1. Sc2Zr2O7 [C2/m]: r2SCAN+rVV10 calculated smallest direct gap 4.917 eV